Ca2ZnGa7 (P-4m2), neutral Ga-on-Ca antisite, 30-atom cell by r²SCAN -> mean outward shift of the defect site's first shell of neighbours -0.011 Å, largest shift of a host atom 0.039 Å